## mercury neptunium oxide HgNpO4 (Immm)
r2SCAN+U results
V/N: 18.3 Å^3/atom